Formula; Space group; Method; Remark; Result
CuMn3KP3; P4/nmm; r2SCAN; -; energy by which FM order is favored over the best competing order -353 meV per magnetic atom
Ba3MgTe4; I-43m; PBE; -; formation energy per atom -1.5 eV atom⁻¹
BiLaNa2S4; I-4m2; HSE06; -; calculated bandgap energy 1.4 eV
W2Cs3Br9; R3m; r2SCAN+rVV10; -; formation energy per atom -1.2 eV atom⁻¹
PmLiO2; P4/mmm; r2SCAN; -; formation energy per atom -2.9 eV atom⁻¹
LiMnVO4; Cmcm; r2SCAN+U; -; formation energy per atom -2.4 eV atom⁻¹
InAg5Tm2; R-3m; PBE; 4f levels left out; calculated bandgap energy 0.0 eV
ThOCl; R-3m; r2SCAN+rVV10; -; formation energy per atom -3.2 eV atom⁻¹
RbCoO2; Cmcm; r2SCAN; -; formation energy per atom -1.4 eV atom⁻¹
Li4Mn3CrO8; C2/m; r2SCAN+U; -; formation energy per atom -2.2 eV atom⁻¹
silver pertechnetate (AgTcO4); I-42m; an optimally tuned hybrid (PBE-based, with a spin-orbit correction); -; calculated difference between the minimum direct gap and the fundamental gap with the optimally tuned hybrid functional 0.00 eV
Pd7Pb; P4/mmm; PBE; -; formation energy per atom -0.1 eV atom⁻¹
CoFe3Mn2B2; Amm2; r2SCAN; -; "mass per unit volume 7.44 g/cm3; cohesive energy per atom 4.94 eV atom⁻¹; DOS at EF 0.398 per eV per atom"
Sr3Ba2Cl9; C2; r2SCAN; -; "mass per unit volume 3.18 g/cm3; energy above the lowest-energy combination of other phases 43 meV per atom; cohesive energy per atom 4.26 eV atom⁻¹"
AlZr2; Cmmm; r2SCAN; the magnetic order is undecided; "maximum local magnetic moment 0.18 Bohr magnetons; saturation magnetisation μ_0M_s 0.00 T; magnitude of the spin polarisation of the Fermi-level density of states 0.0 %; energy by which FM order is favored over the best competing order -3 meV per magnetic atom"
AuLa2NBr2; Ibam; r2SCAN; -; magnetic moment 0.0 μ_B/atom